Computed values

compound, case, functional, remark, d_min(Mo-Mo) in the cluster [Å], shortest interatomic distance to N in the surface [Å], Bader charge transfer from the cluster to the support (positive when the cluster loses electrons) [e], sum of the Hirshfeld spin moments of the cluster atoms [μ_B], adhesion energy relative to the free cluster frozen in its supported geometry (positive = bound) [eV]
Mo_6 on clean GaN(10-10), most favorable lying-down configuration, r2SCAN+rVV10, the flat form isn't level, 2.20, 1.97, 1.79, 2.7, 11.72